First-principles data

unsupported 6-cation-layer ZrO2 (-111) slab cleaved from the monoclinic P21/c phase, bare, doped with 1 Y for Zr and 1 interstitial H per 44 Å² cell, dopants in the middle layers
functional: one-shot HSE06 on r2SCAN+rVV10 orbitals and geometries
remark: not checked against measurements
energy of solution with bixbyite Y2O3 and H2O as reactants and monoclinic ZrO2 as product: 0.206 eV per Y

amorphous oxide of Ga and Zn in the atomic ratio 1:2, Zn atom (bonded to 5 O; 3.04 Å from the defect) at interstitial H (charge -1; as a hydroxyl; nearest metals Zn at 2.5 Å, Ga at 2.5 Å, Zn at 2.6 Å, Zn at 2.7 Å and Zn at 3.0 Å)
functional: HSE06 on r2SCAN geometries
remark: such values missed their lab check; a learned potential made the glass; metals trap two of the electrons, and in HSE06 such forms are almost never as stable as charge +1; includes a lasting rearrangement of the glass
⁶⁷Zn quadrupole coupling C_Q (eQV_zz/h): 21.4 MHz